- Al(CH3)3 on the (321) surface of molybdenum precovered with 6.3 bromine atoms per nm², 1.11 nm² cell: rev-vdW-DF2 (remark: an adsorbed state may be short-lived) shortest Al–Mo bond length between adsorbate and surface 2.67 Å, shortest C–Mo bond length between adsorbate and surface 2.33 Å, shortest H–Mo bond length between adsorbate and surface 2.17 Å, longest intra-adsorbate Al-C bond length 2.21 Å